DFT results

Task: estimate the RPBE//r²SCAN+rVV10 result for an inhibitor layer of (dimethylamino)dimethyl(3,3,3-trifluoropropyl)silane (bound by SiMe2(C2H4CF3)(NMe2) → SiC7H15NF3* + ½ H2) on TiN(100) (clean surface) (in-plane cell area 1.78 nm²) (remark: r2SCAN+rVV10 missed its lab check on layers' densities and losses; this layer may not form).
Answer: incremental reaction energy per molecule from 0 to 0.6 molecules per nm² 1.28 eV